GGA-PBEsol predicts that the antipolar Pbca phase of HfO2 with Al and P substituted on 6.25% and 6.25% of the cation sites, respectively (unstressed, disorder represented by a single Hf28Al2P2O64 quasirandom cell) (remark: not checked against measurements) has a short lattice constant of the pseudocubic cell of 4.998 angstrom, a pseudocubic lattice parameter bpc, with apc ≤ bpc ≤ cpc of 5.055 angstrom and a largest pseudocubic lattice parameter of 5.152 angstrom.
GGA-PBEsol predicts that antipolar orthorhombic (Pbca) ZrO2 with Sc on 6.25% of the cation sites and W on 3.12% of the cation sites (stress-free, one quasi-random Zr29Sc2WO64 cell) (remark: not checked against measurements) has a short lattice constant of the pseudocubic cell of 5.011 angstrom, a pseudocubic lattice parameter bpc, with apc ≤ bpc ≤ cpc of 5.064 angstrom and a largest pseudocubic lattice parameter of 5.237 angstrom.